Computed values

We ran r2SCAN on AuV6 in R-3, #148 and found that its N(E_F) is 0.84 per eV per atom. We ran r2SCAN on CoPPt in F-43m, #216 and found that its mean Bader basin volume V_Bader of Co is 10.4 Å³, its mean Bader basin volume V_Bader of Pt is 18.1 Å³ and its mean Bader basin volume V_Bader of P is 11.9 Å³. We ran r2SCAN+rVV10 on Ga2NiSe4 in P-3m1, #164 and found that its largest sphere-integrated spin magnetic moment is 1.32 Bohr magnetons. When Cl6EuK2Na in R-3m, #166 is calculated with r2SCAN+rVV10, the net magnetic moment μ is 0.60 μ_B/atom. We ran r2SCAN+rVV10 on Cl8Cs4NaRb3 in R-3m, #166 and found that its mean Bader basin volume V_Bader of Cs is 39.3 Å³, its mean Bader basin volume V_Bader of Rb is 28.4 Å³, its mean Bader basin volume V_Bader of Na is 11.3 Å³ and its mean Bader basin volume V_Bader of Cl is 39.7 Å³. When C7H11NO4S in P-1 is calculated with HSE06, the theoretical min. direct gap is 5.21 eV and the theoretical band gap with SOC is 5.21 eV. We ran r2SCAN+U on NiO6Sr2Te in P21/c, #14 and found that its conduction-band effective mass is 0.43 m0. We ran r2SCAN on Ga2IrMn2RhTi2 in P-4m2, #115 and found that its number of electrons in occupied 3d states per Ti atom is 2.9, its occupied Ti 3d band centre relative to the VBM is -2.31 eV, its number of electrons in occupied 3d states per Mn atom is 5.6, its occupied Mn 3d band centre relative to the VBM is -3.03 eV, its number of electrons in occupied 4d states per Rh atom is 8.3 and its occupied Rh 4d band centre relative to the VBM is -3.21 eV.